Simulation summary

Calculations on a Ta_Hf center (next to 9 Hf, 1 Mo and 4 Pd) in tetragonal Hf₄MoPd intermetallic (P4/mmm) (1 in every 16 substituted) with HSE06 (remark: doubtful: it includes the strain energy of another functional's geometry) yield a ΔE_sub of 0.44 eV. Calculations on Be2ZnCdSTe3 (C2) with MACE-MPA-0 (machine-learned potential) yield a vt (polycrystal) of 2.124 km s⁻¹ and a Debye temperature (elastic) of 241.2 K.